With DFT-LDA, we obtain for Rb2VNbO6 (space group Fm-3m) a calculated bandgap energy of 0.58 eV. With DFT-LDA, we obtain for ordered NiSi0.25Ge0.75 (space group Pm) (-1% biaxial strain parallel to (001)) a density of states N(E) averaged over approximately E_F ± 0.2 eV of 0.335 states/eV per atom. With HSE06 hybrid DFT, we obtain for ordered Sr3Sn0.5Ge0.5O (space group Pmma) (ordered Pmma structure with 33% unlike-atom pairs) a calculated bandgap energy of 0.28 eV. With PET-OMat-S (machine-learned potential), we obtain for ordered In0.375Ga0.375Al0.25P (space group P3m1) a B_0 of 69 GPa.